Calculated properties

According to r²SCAN ΔSCF on r²SCAN+rVV10 geometries, a surface Hf atom (bonded to 4 O, and to 2 O of the adsorbate; 0.8 Å below the adsorbate-free surface's top heavy atom) beside intact adsorbed CoCp(CO)2 on clean m-HfO2(001) (adsorbate coverage of 0.95 per nm²) (remark: its lab check passed, but had no case like this; the surface is metastable, as it has a lower form; its calibration, in a metal, may not carry over; a bond of the surface opens; less sure, as electrons probably drifted into a level that the hole pulls down; less sure for a transition metal in a compound) has a core-level Hf 4f7/2 binding energy (from the vacuum level of the adsorbate-free surface, calibrated to one measured line) of 22.01 eV.